Calculated properties

We ran r2SCAN+rVV10 on monoclinic WCrO6 [Pm, no. 6] and found that its average electron effective mass is 1.65 m₀.

We ran LDA on InAl3As4 [Pm] (at 0.5 GPa) and found that its average electron effective mass is 0.09 m₀.

When tetragonal MnWAl2 [P4/mmm, no. 123] (keeping the MnFeAl2 lattice) is calculated with PBE, the calculated E_gap is 0.00 eV.

We ran HSEsol on monoclinic PtPdSe4 [P2_1/c, no. 14] and found that its calculated E_gap is 0.76 eV.

We ran PBE on ScVSi2 [Pmc21] (+1.5% uniaxial strain along [001]) and found that its D(E) averaged from about 0.2 eV below to about 0.2 eV above EF is 0.397 states/eV per atom, its strain energy is 1.352 meV atom⁻¹ and its longitudinal stress in uniaxial tension (+) or compression (−) is 1.951 GPa.

When cubic ordered AlSb0.25P0.75 [P-43m, no. 215] (+2% [001] uniaxial strain) is calculated with PBEsol, the minimum optical phonon frequency ω_min at the Γ point (imaginary modes negative) is 96.88 cm-1.

We ran PBEsol on trigonal ordered Cd0.25Zn0.75S [P3m1, no. 156] (under biaxial strain of +2% in the (0001) plane) and found that its unit cell dimension a is 3.931 angstrom, its unit-cell parameter c is 12.56 angstrom, its mass density is 4.313 g cm⁻³, its average nearest-neighbor distance is 2.349 angstrom, its shortest bond length from Cd to its first coordination sphere is 2.476 angstrom and its maximum first-shell bond length around cadmium is 2.511 angstrom.

When hexagonal VMoN2 [P-6m2, no. 187] is calculated with SevenNet-0 (machine-learned potential), the mean atomic volume is 9.5 Å³/atom.